With RPBE//rev-vdW-DF2, we obtain for the reaction Ir(MeCp)(cod)* → Ir(cyclo[CCH2CH2CHCHCH2CH2CH])(MeCp)* + H* on Ir(111) precovered with 3.7 N per nm² (1.61 nm² cell, cod: 1,5-cyclooctadiene) (remark: an adsorbate's ring lies on the surface, and has nearly left its metal) an E_a of the reverse step, with the products adsorbed apart as the reference of 1.20 eV.